First-principles data

crystal, space group, theory, result
Mg-Cr-Rh-Ga compound MgCrRh4Ga2, P4/mmm, r2SCAN, nearest neighbours (Cr–Rh) 2.59 Å; nearest neighbours (Rh–Ga) 2.59 Å; nearest neighbours (Mg–Rh) 2.63 Å
strontium gold indium germanide (Sr2Au3InGe4), P-4m2, r2SCAN, nearest neighbours (Au–Ge) 2.53 Å; nearest neighbours (In–Ge) 2.75 Å; nearest neighbours (Sr–Au) 3.39 Å
K6Si2OS6, P21/c, r²SCAN+rVV10, nearest neighbours (Si–O) 1.63 Å; nearest neighbours (Si–S) 2.12 Å; nearest neighbours (K–S) 3.09 Å
hafnium indium boride (Hf2InB), R-3m, r2SCAN, nearest neighbours (Hf–B) 2.34 Å; nearest neighbours (Hf–In) 3.18 Å
cesium potassium cadmium fluoride (CsKCdF4), I4mm, r2SCAN, nearest neighbours (Cd–F) 2.19 Å; nearest neighbours (Cs–F) 2.76 Å; nearest neighbours (K–F) 2.82 Å
InBi2O4Cl, P4/mmm, r2SCAN, nearest neighbours (Bi–O) 2.21 Å; nearest neighbours (In–O) 2.32 Å; nearest neighbours (Bi–Cl) 3.37 Å
rubidium lead manganese fluoride (Rb3PbMn2F9), P-3m1, r²SCAN+U, nearest neighbours (Mn–F) 2.09 Å; nearest neighbours (Pb–F) 2.40 Å; nearest neighbours (Rb–F) 3.04 Å
RaPb(SO4)2, Pmc21, r2SCAN, nearest neighbours (S–O) 1.46 Å; nearest neighbours (Pb–O) 2.57 Å; nearest neighbours (Ra–O) 2.82 Å
C5H10N2O, Cc, r²SCAN+rVV10, nearest neighbours (H–O) 0.99 Å; nearest neighbours (H–N) 1.03 Å; nearest neighbours (C–H) 1.08 Å; nearest neighbours (C–N) 1.33 Å; nearest neighbours (C–C) 1.37 Å
ordered Sr2.5Ca2.5Sb3, Amm2, r²SCAN+rVV10, nearest neighbours (Ca–Sb) 3.13 Å; nearest neighbours (Sr–Sb) 3.21 Å
Cu15AuAl4, P4/mmm, r2SCAN, nearest neighbours (Cu–Al) 2.55 Å; nearest neighbours (Cu–Cu) 2.56 Å; nearest neighbours (Cu–Au) 2.60 Å
Re2Tl3OBr10, I4/mmm, r²SCAN+rVV10, nearest neighbours (Re–O) 1.84 Å; nearest neighbours (Re–Br) 2.50 Å; nearest neighbours (Tl–Br) 3.33 Å
cobalt plutonium oxide (CoPuO4), Cmmm, r²SCAN+U, nearest neighbours (Pu–O) 1.91 Å; nearest neighbours (Co–O) 1.95 Å
Sr-Sc-Hf-Pt compound SrScHfPt2, I-4m2, r2SCAN, nearest neighbours (Hf–Pt) 2.70 Å; nearest neighbours (Sc–Pt) 2.70 Å; nearest neighbours (Sr–Pt) 3.50 Å
MnHCl4, C2/c, r²SCAN+U+rVV10, nearest neighbours (H–Cl) 1.55 Å; nearest neighbours (Mn–Cl) 2.26 Å
Mg-In-Sn compound Mg2InSn2, P4/mbm, r2SCAN, nearest neighbours (Mg–Sn) 3.01 Å; nearest neighbours (In–In) 3.15 Å